Calculated properties

Crystal  Symmetry  System  Method  Unit cell dimension a [Å]  Unit cell dimension c [Å]  Average nearest-neighbor distance at the 12-coordinate dopant site [Å]  Lattice volume change on a per-atom basis [%]
Au2Ag3Cu3  P4mm  Cd substituting for Au (next to 4 Ag and 8 Cu), 1 in 8  PBEsol  3.943  7.656  2.756  0.539